{"formula": "bare NiAl(110)", "case": "Cl atom (bonded to Mo) of intact adsorbed MoOCl4, coverage 1.08 per nm²", "xc": "PBEsol ΔSCF on r2SCAN+rVV10 geometries", "remark": "not checked against measurements; may be in another magnetic state; at best metastable, as a reacted form is lower; a charge-transfer final state, so the main line may lie higher", "Cl 2p3/2 core-electron binding energy shift (ΔCEBE) relative to Cl bound to Mo in an isolated MoOCl4 molecule once the adsorbate-free substrate's work function is added [eV]": -3.30}
{"formula": "zinc-blende SiGe", "case": "Br_i diffusion, an ordered alloy, path: the lowest for long-range travel, charge -1", "xc": "PBEsol", "remark": "a rival form or path lies close; not checked against measurements", "minimum eigenvalue of ΔPij = Pij(saddle) − ⟨Pij(ground state)⟩, averaged over orientations, P being the elastic dipole tensor (positive for expansion) [eV]": -6.0, "second-largest eigenvalue of the migration dipole tensor P_sad − ⟨Pgs⟩, ground state averaged over its orientations, positive sign for dilation [eV]": -0.3, "ΔP_max, largest principal elastic dipole of the transition state after subtracting the orientation-averaged ground-state dipole (positive for dilatation of the crystal) [eV]": 7.6}